Computed values

Crystal  Space group  System  Functional  Remark  Result
Zr2Nb2C3(11-20) surface  R-3m  8.0 Å film  HSE06  -  D(E) averaged from about 0.2 eV below to about 0.2 eV above E_F 0.452 states/eV per atom
TaPt(110) surface  P4/nmm  14.2 Å film  HSE06  doubtful  D(E) averaged from about 0.2 eV below to about 0.2 eV above E_F 0.509 states/eV per atom
ScPtIn2  I4/mmm  (100) surface, 11.2 Å film  PBEsol  -  D(E) averaged from about 0.2 eV below to about 0.2 eV above E_F 0.555 states/eV per atom
CeRuSn(001) surface  C2/m  19.2 Å film  r²SCAN+SOC  doubtful: the average over energy may be far from the value at the Fermi level itself, and can even change the other way  D(E) averaged from about 0.2 eV below to about 0.2 eV above E_F 0.975 states/eV per atom
CaAu2In  P6_3/mmc  -  optB88-vdW  -  D(E) averaged from about 0.2 eV below to about 0.2 eV above E_F 0.390 states/eV per atom
Sr2Cu3Al6  -  (10-10) film, about 13 Å thick (on the ordered crystal's own axes), with Ag for the outermost Cu  PBEsol  doubtful  D(E) averaged from about 0.2 eV below to about 0.2 eV above E_F 0.417 states/eV per atom
Sr3Ga4(100) surface  Immm  10.7 Å film  SOGGA  -  D(E) averaged from about 0.2 eV below to about 0.2 eV above E_F 0.767 states/eV per atom
Sr3Cr2O8(100) surface  C2  12.9 Å film  LDA  -  D(E) averaged from about 0.2 eV below to about 0.2 eV above E_F 0.555 states/eV per atom; spin polarisation near the Fermi level 99.50 %; largest local magnetic moment (spin contribution) 1.114 μB